Relaxed structures from a DFT study of Ar on Mo's site at the ⟨100⟩ edge dislocation in Mo (Im-3m)

They can include metastable forms and reference structures, such as a clean host or a free molecule. Learned potentials proposed many of the starting structures, and made any amorphous part.

The defect in the dipole's cell (ArMo587), relaxed in PBEsol with the first 380 atoms held:
588
Lattice="33.1361 0 0 0.0801 30.9729 2.2131 0 0 8.8525" pbc="T T T"
Mo 2.434 0.115 2.214
Mo 15.677 0.063 2.215
Mo 5.752 0.269 2.214
Mo 12.323 0.321 2.215
Mo 9.05 0.395 2.215
Mo 17.471 2.063 2.214
Mo 3.99 2.324 2.214
Mo 14.122 2.3 2.215
Mo 7.349 2.524 2.214
Mo 10.694 2.629 2.215
Mo 15.973 4.303 2.215
Mo 5.458 4.538 2.214
Mo 12.685 4.525 2.216
Mo 8.857 4.796 2.215
Mo 11.289 6.626 2.218
Mo 14.548 6.554 2.215
Mo 6.757 6.777 2.215
Mo 13.34 8.846 2.216
Mo 7.712 9.121 2.216
Mo 10.466 9.086 2.216
Mo 14.979 11.032 2.215
Mo 12.019 11.245 2.215
Mo 6.087 11.284 2.215
Mo 9.059 11.44 2.216
Mo 16.539 13.212 2.215
Mo 13.554 13.409 2.215
Mo 4.524 13.46 2.214
Mo 7.526 13.598 2.215
Mo 10.556 13.59 2.215
Mo 18.055 15.391 2.215
Mo 2.993 15.645 2.214
Mo 15.066 15.583 2.214
Mo 6.005 15.781 2.215
Mo 9.036 15.83 2.215
Mo 12.066 15.757 2.214
Mo 19.566 17.566 2.213
Mo 1.456 17.835 2.215
Mo 16.581 17.763 2.214
Mo 13.58 17.935 2.214
Mo 4.477 17.969 2.215
Mo 10.555 18.044 2.214
Mo 7.514 18.054 2.215
Mo 24.062 19.534 2.213
Mo 21.101 19.73 2.213
Mo 27.034 19.691 2.214
Mo 18.141 19.942 2.214
Mo 30.007 19.87 2.215
Mo 33.016 20.023 2.215
Mo 15.141 20.119 2.214
Mo 2.918 20.157 2.215
Mo 12.102 20.246 2.214
Mo 5.977 20.26 2.215
Mo 9.043 20.297 2.214
Mo 22.655 21.888 2.212
Mo 25.409 21.853 2.213
Mo 28.334 22.049 2.214
Mo 19.781 22.128 2.212
Mo 31.36 22.201 2.214
Mo 1.3 22.333 2.214
Mo 16.776 22.287 2.213
Mo 4.4 22.446 2.214
Mo 13.705 22.431 2.213
Mo 7.506 22.517 2.214
Mo 10.61 22.515 2.213
Mo 26.363 24.197 2.214
Mo 21.832 24.349 2.211
Mo 18.573 24.421 2.213
Mo 29.548 24.352 2.214
Mo 32.73 24.48 2.214
Mo 2.761 24.602 2.214
Mo 15.397 24.58 2.213
Mo 5.925 24.702 2.214
Mo 9.081 24.747 2.214
Mo 12.236 24.702 2.214
Mo 24.264 26.178 2.214
Mo 20.435 26.449 2.213
Mo 27.663 26.436 2.214
Mo 30.955 26.588 2.214
Mo 1.064 26.721 2.214
Mo 17.148 26.671 2.214
Mo 4.29 26.847 2.214
Mo 13.915 26.841 2.214
Mo 7.504 26.938 2.214
Mo 10.705 26.945 2.214
Mo 22.427 28.345 2.214
Mo 25.771 28.451 2.214
Mo 29.13 28.65 2.214
Mo 18.998 28.674 2.214
Mo 32.45 28.802 2.214
Mo 2.599 28.945 2.214
Mo 15.65 28.911 2.214
Mo 5.874 29.08 2.214
Mo 12.366 29.101 2.214
Mo 9.124 29.161 2.214
Mo 20.797 30.653 2.214
Mo 17.444 30.911 2.214
Mo 4.091 0.192 4.427
Mo 13.983 0.196 4.428
Mo 7.407 0.346 4.428
Mo 10.68 0.395 4.428
Mo 15.801 2.174 4.428
Mo 5.661 2.414 4.427
Mo 12.339 2.514 4.428
Mo 9 2.595 4.428
Mo 14.342 4.405 4.428
Mo 7.144 4.661 4.428
Mo 10.455 4.899 4.429
Mo 16.128 6.475 4.428
Mo 12.932 6.615 4.43
Mo 5.148 6.69 4.428
Mo 8.415 6.878 4.427
Mo 14.824 8.769 4.429
Mo 11.86 8.926 4.429
Mo 6.259 9.002 4.428
Mo 9.098 9.301 4.43
Mo 16.474 10.94 4.428
Mo 13.495 11.123 4.428
Mo 4.602 11.191 4.428
Mo 7.555 11.398 4.428
Mo 10.557 11.389 4.429
Mo 15.046 13.31 4.428
Mo 6.022 13.54 4.428
Mo 12.062 13.508 4.428
Mo 9.043 13.622 4.428
Mo 16.56 15.487 4.427
Mo 4.498 15.715 4.428
Mo 13.567 15.676 4.427
Mo 7.518 15.821 4.428
Mo 10.553 15.811 4.428
Mo 21.059 17.467 4.427
Mo 18.075 17.664 4.427
Mo 33.089 17.759 4.428
Mo 2.965 17.906 4.428
Mo 15.084 17.856 4.427
Mo 5.994 18.022 4.428
Mo 12.071 18.002 4.427
Mo 9.035 18.062 4.428
Mo 22.563 19.585 4.426
Mo 25.565 19.577 4.427
Mo 28.519 19.783 4.427
Mo 19.626 19.851 4.427
Mo 31.508 19.949 4.428
Mo 16.647 20.034 4.427
Mo 1.396 20.094 4.428
Mo 4.446 20.214 4.428
Mo 13.624 20.189 4.427
Mo 7.51 20.289 4.427
Mo 10.575 20.283 4.427
Mo 24.022 21.673 4.425
Mo 21.261 22.048 4.425
Mo 26.861 21.973 4.427
Mo 29.839 22.131 4.427
Mo 18.297 22.206 4.426
Mo 32.895 22.269 4.428
Mo 2.85 22.392 4.428
Mo 15.249 22.365 4.427
Mo 5.954 22.488 4.427
Mo 9.06 22.527 4.427
Mo 12.161 22.481 4.427
Mo 24.705 24.096 4.428
Mo 27.972 24.284 4.427
Mo 20.189 24.36 4.425
Mo 31.15 24.417 4.427
Mo 1.182 24.542 4.427
Mo 16.993 24.499 4.427
Mo 13.82 24.648 4.426
Mo 4.346 24.657 4.427
Mo 7.506 24.734 4.427
Mo 10.661 24.736 4.427
Mo 22.665 26.076 4.426
Mo 25.977 26.314 4.427
Mo 29.329 26.518 4.427
Mo 18.779 26.569 4.427
Mo 32.583 26.655 4.427
Mo 2.68 26.786 4.427
Mo 15.537 26.76 4.427
Mo 5.898 26.898 4.427
Mo 12.31 26.905 4.427
Mo 9.107 26.956 4.427
Mo 24.12 28.38 4.427
Mo 20.781 28.46 4.426
Mo 27.459 28.56 4.428
Mo 30.798 28.727 4.428
Mo 17.319 28.801 4.427
Mo 0.96 28.874 4.427
Mo 4.24 29.016 4.427
Mo 14.005 29.014 4.428
Mo 7.503 29.132 4.427
Mo 10.745 29.151 4.428
Mo 19.138 30.778 4.427
Mo 2.434 0.115 6.641
Mo 15.677 0.063 6.641
Mo 5.753 0.269 6.64
Mo 12.323 0.321 6.641
Mo 9.05 0.395 6.641
Mo 17.471 2.063 6.641
Mo 3.99 2.324 6.64
Mo 14.122 2.3 6.641
Mo 7.349 2.524 6.641
Mo 10.694 2.629 6.641
Mo 15.973 4.303 6.641
Mo 5.458 4.538 6.64
Mo 12.685 4.525 6.642
Mo 8.857 4.797 6.641
Mo 11.289 6.626 6.643
Mo 14.548 6.554 6.642
Mo 6.757 6.777 6.641
Mo 13.34 8.846 6.643
Mo 7.712 9.121 6.642
Mo 10.466 9.086 6.643
Mo 14.979 11.032 6.641
Mo 12.019 11.245 6.641
Mo 6.087 11.284 6.641
Mo 9.059 11.44 6.642
Mo 16.539 13.212 6.641
Mo 13.554 13.409 6.641
Mo 4.524 13.46 6.64
Mo 7.526 13.598 6.641
Mo 10.556 13.59 6.641
Mo 18.055 15.391 6.641
Mo 2.993 15.645 6.641
Mo 15.066 15.583 6.64
Mo 6.005 15.781 6.641
Mo 9.036 15.83 6.641
Mo 12.066 15.757 6.641
Mo 19.566 17.566 6.64
Mo 1.456 17.835 6.641
Mo 16.581 17.763 6.64
Mo 13.58 17.935 6.64
Mo 4.477 17.969 6.641
Mo 10.555 18.044 6.64
Mo 7.514 18.054 6.641
Mo 24.062 19.534 6.639
Mo 21.101 19.73 6.64
Mo 27.034 19.691 6.64
Mo 18.141 19.942 6.64
Mo 30.007 19.87 6.641
Mo 33.016 20.023 6.641
Mo 15.141 20.119 6.64
Mo 2.918 20.157 6.641
Mo 12.102 20.246 6.64
Mo 5.977 20.26 6.641
Mo 9.043 20.297 6.64
Mo 22.655 21.888 6.638
Mo 25.409 21.853 6.639
Mo 28.334 22.049 6.641
Mo 19.781 22.128 6.638
Mo 31.36 22.201 6.641
Mo 1.3 22.333 6.641
Mo 16.776 22.287 6.639
Mo 4.4 22.446 6.641
Mo 13.705 22.431 6.64
Mo 7.506 22.517 6.64
Mo 10.61 22.515 6.64
Mo 26.363 24.197 6.64
Mo 21.832 24.348 6.638
Mo 18.573 24.421 6.639
Mo 29.548 24.352 6.64
Mo 32.73 24.48 6.64
Mo 2.761 24.602 6.641
Mo 15.397 24.58 6.64
Mo 5.925 24.702 6.64
Mo 9.081 24.747 6.64
Mo 12.236 24.702 6.64
Mo 24.264 26.178 6.64
Mo 20.435 26.449 6.639
Mo 27.662 26.436 6.641
Mo 30.955 26.588 6.64
Mo 1.064 26.721 6.64
Mo 17.148 26.671 6.64
Mo 4.29 26.847 6.64
Mo 13.915 26.841 6.64
Mo 7.504 26.938 6.64
Mo 10.705 26.945 6.64
Mo 22.427 28.345 6.64
Mo 25.771 28.451 6.64
Mo 29.13 28.65 6.641
Mo 18.998 28.674 6.64
Mo 32.45 28.802 6.641
Mo 2.599 28.945 6.64
Mo 15.65 28.911 6.64
Mo 5.874 29.08 6.64
Mo 12.366 29.101 6.641
Mo 9.124 29.161 6.64
Mo 20.797 30.653 6.64
Mo 17.444 30.911 6.64
Mo 4.091 0.192 8.854
Mo 13.983 0.196 8.854
Mo 7.407 0.346 8.854
Mo 10.68 0.395 8.855
Mo 15.801 2.174 8.855
Mo 5.661 2.414 8.854
Mo 12.339 2.514 8.855
Mo 9 2.595 8.855
Mo 14.341 4.405 8.855
Mo 7.144 4.661 8.855
Mo 10.456 4.897 8.856
Mo 16.128 6.475 8.855
Mo 12.932 6.615 8.857
Mo 5.148 6.69 8.855
Mo 8.415 6.878 8.854
Mo 14.824 8.769 8.856
Mo 11.86 8.926 8.856
Mo 6.259 9.002 8.855
Mo 9.098 9.301 8.856
Mo 16.474 10.94 8.855
Mo 13.495 11.123 8.855
Mo 4.602 11.192 8.854
Mo 7.555 11.398 8.854
Mo 10.557 11.389 8.855
Mo 15.046 13.31 8.855
Mo 6.022 13.54 8.855
Mo 12.062 13.508 8.855
Mo 9.043 13.622 8.855
Mo 16.56 15.487 8.854
Mo 4.498 15.715 8.855
Mo 13.567 15.676 8.854
Mo 7.518 15.821 8.855
Mo 10.553 15.811 8.854
Mo 21.059 17.467 8.853
Mo 18.075 17.664 8.854
Mo 33.089 17.759 8.855
Mo 2.965 17.906 8.854
Mo 15.084 17.856 8.854
Mo 5.994 18.022 8.855
Mo 12.071 18.002 8.854
Mo 9.035 18.062 8.854
Mo 22.563 19.585 8.853
Mo 25.565 19.577 8.854
Mo 28.519 19.783 8.854
Mo 19.626 19.851 8.853
Mo 31.508 19.949 8.854
Mo 16.647 20.034 8.854
Mo 1.396 20.094 8.855
Mo 4.446 20.214 8.854
Mo 13.624 20.189 8.854
Mo 7.51 20.289 8.854
Mo 10.575 20.283 8.854
Mo 24.022 21.673 8.852
Mo 21.261 22.048 8.852
Mo 26.862 21.973 8.853
Mo 29.839 22.131 8.854
Mo 18.297 22.206 8.853
Mo 32.895 22.269 8.854
Mo 2.85 22.392 8.854
Mo 15.249 22.365 8.853
Mo 5.954 22.488 8.854
Mo 9.06 22.527 8.854
Mo 12.161 22.481 8.854
Mo 24.705 24.096 8.854
Mo 27.972 24.284 8.854
Mo 20.189 24.36 8.852
Mo 31.15 24.417 8.854
Mo 1.182 24.542 8.854
Mo 16.992 24.499 8.854
Mo 13.82 24.648 8.853
Mo 4.346 24.657 8.854
Mo 7.506 24.734 8.854
Mo 10.661 24.736 8.853
Mo 22.666 26.076 8.853
Mo 25.977 26.314 8.854
Mo 29.329 26.518 8.854
Mo 18.779 26.569 8.853
Mo 32.583 26.655 8.854
Mo 2.68 26.786 8.854
Mo 15.537 26.76 8.854
Mo 5.898 26.898 8.854
Mo 12.31 26.905 8.854
Mo 9.107 26.956 8.854
Mo 24.121 28.38 8.854
Mo 20.781 28.46 8.853
Mo 27.459 28.56 8.855
Mo 30.798 28.727 8.854
Mo 17.319 28.801 8.854
Mo 0.96 28.874 8.854
Mo 4.24 29.016 8.854
Mo 14.005 29.014 8.854
Mo 7.503 29.132 8.854
Mo 10.745 29.151 8.854
Mo 19.138 30.778 8.854
Mo 23.995 1.815 2.22
Mo 20.753 1.872 2.214
Mo 27.246 1.887 2.215
Mo 30.525 2.03 2.22
Mo 0.671 2.171 2.214
Mo 22.415 4.03 2.214
Mo 25.612 4.021 2.209
Mo 19.205 4.133 2.215
Mo 28.835 4.114 2.21
Mo 32.055 4.254 2.215
Mo 2.165 4.386 2.215
Mo 24.036 6.229 2.21
Mo 27.195 6.232 2.179
Mo 20.881 6.272 2.215
Mo 17.723 6.394 2.215
Mo 30.36 6.376 2.21
Mo 0.392 6.493 2.215
Mo 3.573 6.623 2.214
Mo 19.413 8.544 2.215
Mo 22.499 8.459 2.216
Mo 25.601 8.455 2.188
Mo 28.734 8.531 2.191
Mo 31.831 8.642 2.216
Mo 16.342 8.687 2.215
Mo 1.763 8.773 2.214
Mo 4.789 8.926 2.213
Mo 21.017 10.729 2.215
Mo 24.08 10.674 2.212
Mo 27.145 10.758 2.182
Mo 30.204 10.816 2.212
Mo 17.98 10.855 2.215
Mo 0.107 10.953 2.215
Mo 3.114 11.104 2.213
Mo 22.566 12.928 2.213
Mo 25.604 12.936 2.208
Mo 19.54 13.04 2.215
Mo 28.648 13.022 2.208
Mo 31.666 13.139 2.214
Mo 1.532 13.296 2.215
Mo 24.082 15.143 2.219
Mo 21.054 15.218 2.214
Mo 27.115 15.201 2.214
Mo 30.129 15.329 2.22
Mo 33.129 15.488 2.215
Mo 22.564 17.387 2.213
Mo 25.593 17.379 2.215
Mo 28.597 17.517 2.216
Mo 31.589 17.682 2.215
Mo 24.07 30.58 2.214
Mo 27.368 30.702 2.215
Mo 30.687 30.859 2.214
Mo 0.776 0.039 4.427
Mo 22.371 1.819 4.427
Mo 25.619 1.84 4.427
Mo 19.112 1.96 4.427
Mo 28.879 1.956 4.428
Mo 32.166 2.095 4.428
Mo 2.325 2.246 4.427
Mo 24.023 4.03 4.428
Mo 20.817 4.066 4.428
Mo 27.221 4.074 4.428
Mo 17.584 4.214 4.428
Mo 30.427 4.199 4.428
Mo 0.53 4.316 4.428
Mo 3.79 4.457 4.427
Mo 22.447 6.233 4.428
Mo 25.589 6.21 4.427
Mo 19.3 6.326 4.428
Mo 28.797 6.294 4.428
Mo 31.949 6.427 4.429
Mo 1.971 6.556 4.428
Mo 24.016 8.446 4.427
Mo 20.959 8.494 4.428
Ar 27.165 8.467 4.423
Mo 17.873 8.609 4.428
Mo 30.315 8.587 4.429
Mo 0.227 8.705 4.427
Mo 3.281 8.843 4.428
Mo 22.539 10.698 4.427
Mo 25.602 10.713 4.427
Mo 19.496 10.786 4.428
Mo 28.689 10.794 4.429
Mo 31.734 10.888 4.428
Mo 1.614 11.025 4.428
Mo 24.095 12.899 4.427
Mo 21.056 12.974 4.427
Mo 27.128 12.96 4.427
Mo 18.038 13.117 4.428
Mo 30.149 13.056 4.427
Mo 33.163 13.217 4.428
Mo 3.027 13.377 4.427
Mo 22.565 15.169 4.427
Mo 25.603 15.156 4.427
Mo 19.552 15.3 4.428
Mo 28.622 15.262 4.427
Mo 31.63 15.412 4.428
Mo 1.494 15.568 4.428
Mo 24.077 17.354 4.427
Mo 27.098 17.436 4.427
Mo 30.093 17.598 4.428
Mo 22.44 30.577 4.426
Mo 25.712 30.625 4.428
Mo 29.031 30.78 4.428
Mo 32.344 30.933 4.426
Mo 23.994 1.815 6.635
Mo 20.753 1.872 6.641
Mo 27.247 1.888 6.641
Mo 30.524 2.03 6.635
Mo 0.671 2.171 6.641
Mo 22.416 4.03 6.641
Mo 25.612 4.021 6.646
Mo 19.206 4.133 6.64
Mo 28.834 4.115 6.646
Mo 32.055 4.254 6.641
Mo 2.166 4.386 6.64
Mo 24.037 6.229 6.646
Mo 20.881 6.271 6.641
Mo 17.723 6.395 6.642
Mo 30.36 6.377 6.646
Mo 0.393 6.493 6.641
Mo 3.573 6.622 6.641
Mo 19.413 8.543 6.642
Mo 22.499 8.459 6.64
Mo 31.832 8.642 6.64
Mo 16.342 8.687 6.643
Mo 1.764 8.773 6.641
Mo 4.789 8.925 6.642
Mo 21.017 10.73 6.641
Mo 24.08 10.673 6.643
Mo 30.204 10.816 6.644
Mo 17.98 10.855 6.642
Mo 0.107 10.953 6.64
Mo 3.114 11.104 6.641
Mo 22.566 12.928 6.641
Mo 25.604 12.935 6.646
Mo 19.54 13.04 6.64
Mo 28.647 13.022 6.647
Mo 31.666 13.139 6.642
Mo 1.532 13.296 6.64
Mo 24.082 15.143 6.634
Mo 21.054 15.218 6.64
Mo 27.115 15.201 6.64
Mo 30.129 15.329 6.636
Mo 33.129 15.488 6.641
Mo 22.564 17.386 6.641
Mo 25.593 17.378 6.64
Mo 28.597 17.517 6.64
Mo 31.589 17.682 6.642
Mo 24.07 30.578 6.64
Mo 27.368 30.703 6.641
Mo 30.688 30.857 6.641
Mo 27.195 6.233 6.677
Mo 25.602 8.455 6.667
Mo 28.734 8.531 6.668
Mo 27.145 10.757 6.673
Mo 0.778 0.037 8.854
Mo 22.373 1.821 8.853
Mo 25.616 1.837 8.854
Mo 19.115 1.961 8.854
Mo 28.882 1.954 8.854
Mo 32.163 2.098 8.854
Mo 2.322 2.247 8.854
Mo 24.008 4.012 8.854
Mo 20.81 4.069 8.854
Mo 27.222 4.066 8.854
Mo 17.583 4.215 8.854
Mo 30.445 4.184 8.854
Mo 0.538 4.319 8.854
Mo 3.792 4.457 8.854
Mo 22.46 6.237 8.855
Mo 25.608 6.225 8.854
Mo 19.3 6.326 8.855
Mo 28.78 6.303 8.855
Mo 31.936 6.431 8.855
Mo 1.971 6.557 8.854
Mo 24.081 8.447 8.854
Mo 20.972 8.493 8.854
Mo 27.167 8.489 8.855
Mo 17.874 8.61 8.855
Mo 30.251 8.583 8.855
Mo 0.213 8.705 8.854
Mo 3.279 8.844 8.854
Mo 22.548 10.692 8.854
Mo 25.607 10.702 8.854
Mo 19.497 10.786 8.854
Mo 28.681 10.779 8.854
Mo 31.725 10.882 8.854
Mo 1.614 11.026 8.854
Mo 24.082 12.917 8.854
Mo 21.049 12.973 8.854
Mo 27.127 12.966 8.853
Mo 18.035 13.118 8.854
Mo 30.161 13.074 8.854
Mo 0.033 13.216 8.854
Mo 3.029 13.378 8.853
Mo 22.566 15.166 8.853
Mo 25.601 15.159 8.853
Mo 19.553 15.298 8.854
Mo 28.624 15.265 8.854
Mo 31.629 15.41 8.855
Mo 1.493 15.567 8.854
Mo 24.077 17.353 8.853
Mo 27.098 17.437 8.853
Mo 30.093 17.597 8.854
Mo 22.44 30.576 8.854
Mo 25.712 30.625 8.853
Mo 29.031 30.78 8.854
Mo 32.344 30.934 8.855

The defect in the perfect supercell (ArMo251), relaxed in PBEsol with the first 46 atoms held:
252
Lattice="21.9088 0 0 10.9544 19.9182 0 0 0 8.8525" pbc="T T T"
Mo 10.954 2.213 0
Mo 10.954 6.639 0
Mo 6.26 8.853 0
Mo 9.39 8.853 0
Mo 12.519 8.853 0
Mo 15.649 8.853 0
Mo 20.344 11.066 0
Mo 23.474 11.066 0
Mo 21.909 13.279 0
Mo 21.909 17.705 0
Mo 10.954 0 2.213
Mo 10.954 4.426 2.213
Mo 9.39 6.639 2.213
Mo 12.519 6.639 2.213
Mo 7.825 8.853 2.213
Mo 10.954 8.853 2.213
Mo 14.084 8.853 2.213
Mo 18.779 11.066 2.213
Mo 21.909 11.066 2.213
Mo 25.039 11.066 2.213
Mo 20.344 13.279 2.213
Mo 23.474 13.279 2.213
Mo 21.909 15.492 2.213
Mo 10.954 2.213 4.426
Mo 10.954 6.639 4.426
Mo 6.26 8.853 4.426
Mo 9.39 8.853 4.426
Mo 12.519 8.853 4.426
Mo 15.649 8.853 4.426
Mo 20.344 11.066 4.426
Mo 23.474 11.066 4.426
Mo 21.909 13.279 4.426
Mo 21.909 17.705 4.426
Mo 10.954 0 6.639
Mo 10.954 4.426 6.639
Mo 9.39 6.639 6.639
Mo 12.519 6.639 6.639
Mo 7.825 8.853 6.639
Mo 10.954 8.853 6.639
Mo 14.084 8.853 6.639
Mo 18.779 11.066 6.639
Mo 21.909 11.066 6.639
Mo 25.039 11.066 6.639
Mo 20.344 13.279 6.639
Mo 23.474 13.279 6.639
Mo 21.909 15.492 6.639
Mo 3.181 0.001 0.002
Mo 6.265 0.002 0.001
Mo 9.389 0.001 0.001
Mo 1.584 2.237 0
Mo 4.707 2.221 0.002
Mo 7.826 2.215 0.001
Mo 3.122 4.415 0.002
Mo 6.254 4.431 0.001
Mo 9.389 4.426 0
Mo 12.52 4.426 -0.001
Mo 4.697 6.646 0
Mo 7.827 6.641 0
Mo 14.082 6.64 -0.001
Mo 21.909 8.853 -0.001
Mo 25.039 8.855 -0.001
Mo 7.825 11.066 0
Mo 10.955 11.066 0
Mo 14.084 11.066 0.001
Mo 17.213 11.069 0
Mo 9.392 13.278 0
Mo 12.519 13.278 0.002
Mo 15.652 13.275 0.001
Mo 18.781 13.279 0
Mo 25.037 13.278 0
Mo 28.167 13.274 -0.001
Mo 10.955 15.491 0.001
Mo 14.076 15.505 0.003
Mo 17.209 15.491 0.002
Mo 20.343 15.493 0
Mo 23.475 15.492 -0.001
Mo 12.543 17.678 0.004
Mo 15.662 17.701 0.002
Mo 18.781 17.705 0.001
Ar 10.96 19.914 0.001
Mo 1.58 0.001 2.24
Mo 4.709 0.003 2.214
Mo 7.828 0.002 2.214
Mo 14.082 0 2.214
Mo 17.201 0 2.209
Mo 20.329 -0.001 2.232
Mo 3.131 2.213 2.219
Mo 6.263 2.217 2.215
Mo 9.389 2.213 2.214
Mo 12.518 2.213 2.213
Mo 15.646 2.214 2.21
Mo 18.777 2.21 2.214
Mo 21.908 2.251 2.243
Mo 4.695 4.428 2.215
Mo 7.825 4.429 2.213
Mo 14.083 4.427 2.212
Mo 17.213 4.425 2.211
Mo 20.34 4.441 2.216
Mo 23.477 4.441 2.218
Mo 6.26 6.641 2.214
Mo 15.648 6.64 2.213
Mo 18.776 6.637 2.205
Mo 21.907 6.645 2.211
Mo 25.04 6.639 2.207
Mo 17.214 8.856 2.212
Mo 20.343 8.856 2.212
Mo 23.475 8.855 2.212
Mo 26.605 8.857 2.213
Mo 6.26 11.063 2.213
Mo 9.389 11.064 2.213
Mo 12.52 11.064 2.214
Mo 15.649 11.064 2.214
Mo 7.823 13.281 2.207
Mo 10.956 13.275 2.214
Mo 14.087 13.282 2.209
Mo 17.215 13.279 2.215
Mo 26.604 13.279 2.212
Mo 9.386 15.478 2.218
Mo 12.522 15.479 2.221
Mo 15.649 15.495 2.216
Mo 18.779 15.492 2.213
Mo 25.038 15.491 2.211
Mo 28.168 15.493 2.212
Mo 10.956 17.666 2.248
Mo 14.087 17.71 2.221
Mo 17.218 17.706 2.215
Mo 20.345 17.706 2.214
Mo 23.474 17.705 2.213
Mo 26.601 17.704 2.211
Mo 29.734 17.707 2.214
Mo 0 0.001 4.426
Mo 3.11 0.003 4.429
Mo 6.249 0.002 4.427
Mo 9.389 0.001 4.427
Mo 12.52 0 4.425
Mo 15.66 0 4.425
Mo 18.799 -0.001 4.423
Mo 1.569 2.23 4.427
Mo 4.693 2.217 4.428
Mo 7.825 2.215 4.428
Mo 14.083 2.213 4.425
Mo 17.215 2.214 4.423
Mo 20.338 2.228 4.422
Mo 3.134 4.433 4.426
Mo 6.26 4.429 4.428
Mo 9.389 4.426 4.427
Mo 12.517 4.426 4.426
Mo 15.647 4.426 4.424
Mo 18.775 4.431 4.423
Mo 21.909 4.438 4.424
Mo 4.696 6.645 4.426
Mo 7.824 6.64 4.427
Mo 14.083 6.639 4.425
Mo 17.212 6.642 4.424
Mo 20.342 6.646 4.423
Mo 23.475 6.646 4.425
Mo 18.778 8.853 4.425
Mo 21.909 8.855 4.425
Mo 25.039 8.854 4.426
Mo 7.824 11.066 4.426
Mo 10.955 11.064 4.427
Mo 14.085 11.066 4.427
Mo 17.214 11.068 4.426
Mo 26.604 11.068 4.426
Mo 9.388 13.274 4.426
Mo 12.521 13.274 4.429
Mo 15.651 13.278 4.428
Mo 18.78 13.28 4.426
Mo 25.039 13.279 4.425
Mo 28.167 13.275 4.425
Mo 10.955 15.481 4.428
Mo 14.088 15.489 4.428
Mo 17.216 15.493 4.428
Mo 20.346 15.492 4.426
Mo 23.474 15.492 4.425
Mo 26.603 15.491 4.423
Mo 29.73 15.488 4.426
Mo 12.525 17.692 4.429
Mo 15.649 17.706 4.428
Mo 18.78 17.706 4.427
Mo 25.038 17.704 4.424
Mo 28.17 17.703 4.424
Mo 31.293 17.689 4.424
Mo 1.579 0.003 6.62
Mo 4.708 0.002 6.642
Mo 7.827 0.001 6.638
Mo 14.08 -0.001 6.638
Mo 17.199 -0.001 6.638
Mo 20.328 0.001 6.611
Mo 3.13 2.213 6.638
Mo 6.262 2.216 6.641
Mo 9.39 2.214 6.639
Mo 12.518 2.213 6.638
Mo 15.645 2.214 6.637
Mo 18.777 2.21 6.631
Mo 21.906 2.253 6.606
Mo 4.695 4.428 6.64
Mo 7.825 4.429 6.641
Mo 14.084 4.427 6.638
Mo 17.214 4.425 6.636
Mo 20.341 4.441 6.631
Mo 23.477 4.441 6.633
Mo 6.26 6.642 6.64
Mo 15.648 6.641 6.637
Mo 18.776 6.638 6.643
Mo 21.907 6.645 6.638
Mo 25.04 6.639 6.645
Mo 17.213 8.856 6.638
Mo 20.343 8.855 6.638
Mo 23.475 8.856 6.639
Mo 26.605 8.857 6.638
Mo 6.259 11.063 6.639
Mo 9.389 11.064 6.64
Mo 12.52 11.064 6.64
Mo 15.649 11.064 6.64
Mo 7.824 13.281 6.644
Mo 10.956 13.274 6.641
Mo 14.087 13.283 6.646
Mo 17.215 13.279 6.639
Mo 26.604 13.279 6.638
Mo 9.386 15.478 6.634
Mo 12.523 15.48 6.636
Mo 15.65 15.495 6.641
Mo 18.78 15.492 6.64
Mo 25.038 15.491 6.639
Mo 28.168 15.493 6.637
Mo 10.954 17.669 6.608
Mo 14.086 17.71 6.637
Mo 17.217 17.706 6.642
Mo 20.345 17.706 6.639
Mo 23.474 17.705 6.638
Mo 26.601 17.703 6.637
Mo 29.733 17.708 6.633
Mo 18.73 0.002 8.849
Mo 17.201 2.219 8.849
Mo 20.321 2.242 8.848
Mo 18.787 4.414 8.849
Mo 29.742 15.506 8.85
Mo 28.157 17.699 8.85
Mo 12.519 0 8.851
Mo 15.644 -0.001 8.851
Mo 14.082 2.214 8.851
Mo 15.654 4.429 8.85
Mo 21.909 4.429 8.85
Mo 17.21 6.645 8.85
Mo 20.344 6.642 8.85
Mo 23.471 6.642 8.852
Mo 18.778 8.854 8.851
Mo 26.605 11.07 8.852
Mo 26.61 15.489 8.851
Mo 25.038 17.704 8.851
Mo 31.28 17.683 8.851
